adsorbate-free Si(001)-(2x1), band of the Si-H stretch of SiH bonded to C and two Si (one mode per cell) at the reacting site after the step SiH4(g) → SiH3* + H* (at the two atoms of one dimer (bare Si and bare C)), slab model with a cell area of 2.4 nm² / PBEsol (remark: not checked against measurements; the product may have lower forms; rough, from few k-points) / IIR per cell (in-plane, x + y): 1.8 km/mol